Calculated properties

Calculations on HCN on Ru(10-11) with optB88-vdW//rev-vdW-DF2 (remark: the same calculation in rev-vdW-DF2 missed its lab check on binding energies) yield a G_ads (harmonic), 10 Pa, 200 °C of -1.07 eV, a G_ads (harmonic), 10 Pa, 300 °C of -0.81 eV and a G_ads (harmonic), 10 Pa, 400 °C of -0.56 eV.
With r²SCAN+rVV10//rev-vdW-DF2, we obtain for zinc adatom on the (110) surface of molybdenum (remark: the same calculation in rev-vdW-DF2 missed its lab check on binding energies) a G_ads (harmonic), 10 Pa, 200 °C of -0.95 eV, a G_ads (harmonic), 10 Pa, 300 °C of -0.75 eV and a G_ads (harmonic), 10 Pa, 400 °C of -0.55 eV.
Calculations on the cyclo[CH2CH2CH2CHCH] ring on Si-terminated MoSi2(112) (tetragonal phase) with r²SCAN+rVV10//rev-vdW-DF2 (remark: the same calculation in rev-vdW-DF2 missed its lab check on binding energies) yield a G_ads (harmonic), 10 Pa, 200 °C of -0.14 eV, a G_ads (harmonic), 10 Pa, 300 °C of 0.14 eV and a G_ads (harmonic), 10 Pa, 400 °C of 0.42 eV.
With rev-vdW-DF2, we obtain for SiCl2 adsorbed on Co/Si-terminated CoSi2(110) (remark: this method missed its lab check on binding energies) a G_ads (harmonic), 10 Pa, 200 °C of -0.88 eV, a G_ads (harmonic), 10 Pa, 300 °C of -0.62 eV and a G_ads (harmonic), 10 Pa, 400 °C of -0.37 eV.
With rev-vdW-DF2, we obtain for C2H6 adsorbed on Si/Ti-terminated C54-TiSi2(131) (axes a < b < c) (remark: this method missed its lab check on binding energies) a G_ads (harmonic), 10 Pa, 200 °C of 0.47 eV, a G_ads (harmonic), 10 Pa, 300 °C of 0.68 eV and a G_ads (harmonic), 10 Pa, 400 °C of 0.89 eV.
Calculations on Rh(C2H4)2Cp adsorbed on Rh(211) with rev-vdW-DF2 (remark: this method missed its lab check on binding energies; some starts fell apart, so it may be short-lived) yield a G_ads (harmonic), 10 Pa, 200 °C of -1.57 eV, a G_ads (harmonic), 10 Pa, 300 °C of -1.26 eV and a G_ads (harmonic), 10 Pa, 400 °C of -0.96 eV.
Calculations on Al/Ni-terminated NiAl(110) with adsorbed HF with rev-vdW-DF2 (remark: this method missed its lab check on binding energies) yield a G_ads (harmonic), 10 Pa, 200 °C of 0.70 eV, a G_ads (harmonic), 10 Pa, 300 °C of 0.89 eV and a G_ads (harmonic), 10 Pa, 400 °C of 1.07 eV.
Calculations on ScCp3 adsorbed on Sc/Si-terminated ScSi(010) (axes c < a < b) with rev-vdW-DF2 (remark: this method missed its lab check on binding energies) yield a G_ads (harmonic), 10 Pa, 200 °C of -0.27 eV, a G_ads (harmonic), 10 Pa, 300 °C of 0.01 eV and a G_ads (harmonic), 10 Pa, 400 °C of 0.28 eV.
With rev-vdW-DF2, we obtain for Al/Ir-terminated IrAl(110) with adsorbed AlH2F (remark: this method missed its lab check on binding energies; a bond is so stretched that an adsorbate may be little more than its pieces) a G_ads (harmonic), 10 Pa, 200 °C of -2.28 eV, a G_ads (harmonic), 10 Pa, 300 °C of -2.04 eV and a G_ads (harmonic), 10 Pa, 400 °C of -1.79 eV.
Calculations on SiHCl3 adsorbed on Ir(111) with rev-vdW-DF2 (remark: this method missed its lab check on binding energies; some starts fell apart, so it may be short-lived) yield a G_ads (harmonic), 10 Pa, 200 °C of 0.73 eV, a G_ads (harmonic), 10 Pa, 300 °C of 0.96 eV and a G_ads (harmonic), 10 Pa, 400 °C of 1.19 eV.